Computed values

Formula; Symmetry; Case; Functional; Calculated band-gap energy [eV]
Pb2ZrTiO6; P4mm; -3% uniaxial strain along [001], other dimensions held; HSE03; 3.49
Ba₂TiTaO₆; P4/mmm; -; PW91; 0.00